Simulation summary

* (111) Ba2PdGe3 surface (Fmmm, orthorhombic), sites: 1: RPA, on RPBE's structures H adsorption energy (RPA) -0.10 eV, N adsorption energy (RPA) 0.16 eV, adsorption energy difference (H minus N) in the random phase approximation -0.26 eV
* (010) RhPdB surface (Fdd2, orthorhombic), sites: 1: RPA, on RPBE's structures H adsorption energy (RPA) -0.45 eV
* Pd5InSi (P4/mmm), (112) surface, sites: 1: RPA, on RPBE's structures H adsorption energy (RPA) -0.46 eV, S adsorption energy (RPA) -1.01 eV, adsorption energy difference (H minus S) in the random phase approximation 0.55 eV
* (100) KPtAs surface (P2_13, cubic): RPA, on RPBE's structures H adsorption energy (RPA) -0.21 eV, ΔE_ads of CO at the RPA level -0.99 eV, adsorption energy difference (H minus CO) in the random phase approximation 0.78 eV
* (110) VRu4Si3 surface (Im-3m, cubic), sites: 1: RPA, on RPBE's structures H adsorption energy (RPA) -0.70 eV
* (001) TaW3B4 surface (Pmm2, orthorhombic), sites: 1: RPA, on RPBE's structures H adsorption energy (RPA) -0.47 eV
* (001) LiPd6As surface (I4/mmm, tetragonal): RPA, on RPBE's structures H adsorption energy (RPA) -0.45 eV, ΔE_ads of CO at the RPA level -1.08 eV, adsorption energy difference (H minus CO) in the random phase approximation 0.62 eV
* (011) MnP-type PdGe surface (Pnma, orthorhombic): RPA, on RPBE's structures H adsorption energy (RPA) -0.15 eV
* (0001) Zr2PbC surface (P6_3/mmc, hexagonal), sites: 1: RPA, on RPBE's structures H adsorption energy (RPA) -1.39 eV
* (001) Pt5CdAs surface (P4/mmm, tetragonal): RPA, on RPBE's structures H adsorption energy (RPA) -0.48 eV, ΔE_ads of CO at the RPA level -1.26 eV, adsorption energy difference (H minus CO) in the random phase approximation 0.79 eV
* (10-14) HfNbC2 surface (R-3m, rhombohedral), sites: 1: RPA, on RPBE's structures H adsorption energy (RPA) 0.04 eV, N adsorption energy (RPA) 0.42 eV, adsorption energy difference (H minus N) in the random phase approximation -0.38 eV
* (10-10) Ta5Al3C surface (P6_3/mcm, hexagonal), sites: 1: RPA, on RPBE's structures H adsorption energy (RPA) -0.80 eV
* UPt (Cmcm), (010) surface: RPA, on RPBE's structures H adsorption energy (RPA) -0.45 eV